Computed values

We ran PBEsol on the band of the bend of OH bonded to Si (mixed with the Si-O stretch of OH bonded to Si; motion of the slab's own bonds; the 3rd highest in wavenumber of 3 such; one mode per cell) at the reacting site after the step O-H* + SiH3(NiPr2) → O-SiH3* + HNiPr2 on amorphous SiO2 with 4.1 OH per nm² (1.5 nm² cell) (remark: such values missed their lab check in r2SCAN+rVV10; one small patch, and a learned potential made the glass; the product may have lower forms; less sure, as it couples to atoms that were held) and found that its band position (harmonic approximation) is 861 cm^-1. When the O atom (of those within 4 Å) whose 1s level changes most at interstitial H (charge -1) in amorphous 1:1:2 indium-gallium-zinc oxide is calculated with r²SCAN (remark: such values missed their lab check; a learned potential made the glass; some sites include a lasting rearrangement of the glass; most sites probably have a lower form), the site-averaged magnitude of C_Q for ¹⁷O (21 sites) is 2.99 MHz, the minimum magnitude of the ¹⁷O quadrupolar coupling constant C_Q over 21 sites is 1.11 MHz, the maximum magnitude of the ¹⁷O quadrupolar coupling constant C_Q over 21 sites is 4.85 MHz, the 1σ variation over 21 sites in the unsigned ¹⁷O NMR quadrupolar coupling C_Q is 0.92 MHz, the ¹⁷O C_Q magnitude (mean of the 5 sites with 2 In and 2 Zn neighbors) is 2.57 MHz and the size of the quadrupole coupling C_Q of ¹⁷O (mean over the 4 sites where it's bonded to 1 In, 1 Ga and 2 Zn) is 2.96 MHz. We ran HISS on an O vacancy with added H near the interface of amorphous HfO2 on amorphous In2O3 (1.0 Å into the amorphous HfO2 from interface 1) (remark: one site in one model; not checked against measurements) and found that its H binding energy at fixed charge state q = +1 (free-atom reference, positive = bound) is 3.27 eV. We ran transition-state theory on rev-vdW-DF2//r²SCAN+rVV10 on the reaction O-H* + SiMe3(NMe2) → O-SiMe3* + HNMe2 (SiMe3(NMe2) = (dimethylamino)trimethylsilane) on amorphous TiO2 surface with an OH density of 4.1 nm⁻² (in-plane cell area 1.46 nm², pressure of the gas 10 Pa) (remark: this method missed its lab check on sticking probabilities; one patch of a glass that a learned potential made) and found that its lg(r_net / s⁻¹) per site, competing pathways excluded, T = 150 °C is 4.1, its lg(r_net / s⁻¹) per site, competing pathways excluded, T = 250 °C is 3.2, its lg(r_net / s⁻¹) per site, competing pathways excluded, T = 350 °C is 2.3 and its lg(r_net / s⁻¹) per site, competing pathways excluded, T = 450 °C is 1.7. We ran r²SCAN+rVV10 on one Na atom on free-standing monolayer 1H-WSe2 with two neighbouring Se vacancies in the upper face (where it lands from above, in a periodic sheet of 79 atoms) and found that its HOMO energy referenced to vacuum at the atom-bearing face is -4.32 eV and its energy of the lowest unoccupied state referenced to the atom-side vacuum level is -3.82 eV. We ran harmonic transition-state theory on optB88-vdW//rev-vdW-DF2 on the surface reaction CH3CH2NHCH3_ads → CH3CHNHCH3_ads + H_ads on single-crystal Ru(10-15) (remark: the same calculation in rev-vdW-DF2 missed its lab check on barriers) and found that its log10(kf/s⁻¹) at 200 °C is 8.6, its log10(kf/s⁻¹) at 300 °C is 9.3, its log10(kf/s⁻¹) at 400 °C is 9.9, its log10 of the reverse rate constant in s⁻¹ at 300 °C, per site at unit coverages is 4.8 and its log10 of the probability of reaction per surface impingement from the gas at 300 °C is 0.0. When interstitial Li in cubic BAs (space group F-43m) is calculated with DD-RSH-CAM + a hydrogenic model with r²SCAN's band mass (remark: a lower state may be missing; this method missed its lab check), the (0/+) level relative to the valence band maximum is 1.75 eV and the (0/+) level's depth below the conduction band minimum is 0.05 eV. We ran r²SCAN on r²SCAN+rVV10 geometries on Nb-doped 2H-WSe2 (P63/mmc, 12.5% of W sites substituted, 2.0×10²¹ cm⁻³) (layered bulk, neutral dopants in a periodic supercell, undoped r2SCAN+rVV10 lattice parameters, without SOC) (remark: the same calculation in HSE06 missed its lab check) and found that its calculated dopant-induced band-gap change ΔEg between host-derived band edges is -0.086 eV. We ran ωB97X-D3(BJ) on the gas-phase silylation reaction WF6 + Si2H6 → W(SiH3)F5 + SiH3F and found that its internuclear separation of the reacting W–F bond in the first reactant is 1.84 Å, its Mayer bond order of the reacting W-F bond in the first reactant is 1.09, its Hirshfeld charge of W in the first reactant is 0.99 e, its reactive silicon–silicon bond length in the second reactant is 2.33 Å, its Mayer bond order for the Si-Si bond of the second reactant that undergoes reaction is 0.95 and its q(Si) (Hirshfeld, reacting atom of reactant 2) is 0.2 e. We ran rev-vdW-DF2//r²SCAN+rVV10 on the reaction [C6H6N]* + MoO2Cl2 → Cl* + [C6H6N]MoO2Cl at a full inhibitor layer of aniline (bound by aniline + OH* → C6H6N* + H2O; 4.5 per nm²) on amorphous Al2O3 surface with an OH density of 7.2 nm⁻² (1.11 nm² supercell) (remark: not checked against measurements; one patch of a glass that a learned potential made; the slab has a lower form) and found that its reaction energy including product desorption, relative to the separated reactants is 0.17 eV. We ran r²SCAN on a Pt-for-Mg substitution in magnesium monoxide (MgO) (charge state +2) and found that its distance between Pt and its 6 nearest O neighbours is 2.04 Å and its longitudinal force constant ΦL(Pt–O) for the 6 O atoms nearest to Pt is 12.7 eV/Å². When gaseous Ge(GeH3)Cl3 (name: trichloro(germyl)germane) is calculated with B2GP-PLYP-D3(BJ)//ωB97X-D3(BJ), the vertical ionization potential is 10.53 eV. We ran ωB97M-V/C-PCM//B3LYP-D4 on the aqueous cleavage of the Si-O bond of Si(OH)3-OAl(OH)3⁻ (a cluster model of a silicate of Al) by OH⁻ (associative attack at 1 molar etchant, with 3 more water molecules included explicitly) (remark: this method missed its lab check; continuum solvation is poor at so high a charge; includes the metal's uptake of water; the metal may hold too few waters; forms with a further bridge, which can be much lower, were left out) and found that its Gibbs free energy of the reactant complex relative to the separated reactants at 25 °C is 1.9 kJ/mol, its Gibbs free energy of the first transition state (Si-O bond formation) relative to the separated reactants at 25 °C is 53.6 kJ/mol, its Gibbs free energy at 25 °C of adduct intermediate Int1 referenced to the infinitely separated reactants is 45.5 kJ/mol, its relative Gibbs energy of the adduct INT2 (25 °C, separated reactants as zero) is 72.0 kJ/mol and its product-complex free energy at 25 °C, referenced to the free reactants is 17.6 kJ/mol. We ran DLPNO-CCSD(T)/CBS//B3LYP-D4 plus ωB97M-V/SMD solvation on the aqueous cleavage of the Ge-H bond of Ge(SiH3)F2-H (a cluster model of SiGe) by water (3 further explicit waters, in pure water, an alternative to the lowest path found, direct path with no adduct) (remark: this method missed its lab check; ωB97M-V's barriers for Ge and SiGe are far above those from measured etch rates) and found that its maximum Gibbs energy rise from the reactants or any minimum to a later transition state at 25 °C is 142.5 kJ/mol. When the dissociative (e,2e) reaction of gas-phase TeF5 leading to neutral TeF4 and the F⁺ ion is calculated with r²SCAN-D4//ωB97X-D3(BJ) (remark: not checked against measurements), the 0 K thermochemical limit for the reaction is 19.49 eV. When an O atom (neighbours Ga at 1.88 Å (which has 3 O), Zn at 2.04 Å (4 O), Zn at 2.10 Å (4 O), Zn at 2.16 Å (5 O); 3.1 Å from the defect) at an O vacancy (charge +1; the missing O was bonded to 1 Ga and 2 Zn; nearest metals Zn at 1.7 Å, Ga at 1.7 Å, Zn at 2.3 Å, Zn at 2.6 Å and Ga at 3.3 Å) in amorphous 1:3:6 indium-gallium-zinc oxide is calculated with r²SCAN (remark: not checked against measurements; a learned potential made the glass; this form is never the stable one in HSE06), the A_iso(¹⁷O) is -31.0 MHz, the smallest-magnitude principal value of the ¹⁷O hyperfine tensor is -17.8 MHz, the oxygen-17 principal hyperfine parameter A of intermediate magnitude is -18.0 MHz and the ¹⁷O hyperfine principal value (largest in magnitude) is -57.1 MHz.